Computed values

crystal, case, method, remark, initial-state Ga 1s core-level binding energy shift relative to the Ga average in the defect-free film [eV], "ΔEB(Ga 1s, initial state) with respect to the same site in the defect-free cell [eV]"
Ga2O3 with an amorphous structure, "Ga atom (bonded to 5 O; 3.68 Å from the defect) at interstitial H (charge -1; as H on metal; nearest metals Ga at 1.5 Å, Ga at 2.6 Å, Ga at 2.6 Å, Ga at 2.7 Å and Ga at 3.4 Å)", DFT (r2SCAN), "not checked against measurements; a learned potential made the glass; usually not the lowest form at this charge; without the cell's charged background, about 0.2 eV higher per unit of positive charge; with the core hole its sign may differ", -0.36, 0.03